Computed values

We ran RPBE on rescaled PBEsol geometries on cadmium as a solute on the (111) face of nickel (Fm-3m, no. 225) (substitutional Cd on an edge Ni site of the {100}-microfaceted (A) step of unreconstructed (557), terrace width 12.0 Å, Cd spacing 7.3 Å along the step) and found that its μ(Cd) is 0.0 μB.